- cubic MnW₂Ti in F4̄3m, Mn-site Mo (Mo_Mn), 1/8 substitution: PBEsol D(E) averaged from about 0.4 eV below to about 0.4 eV above E_F 0.668 states/eV per atom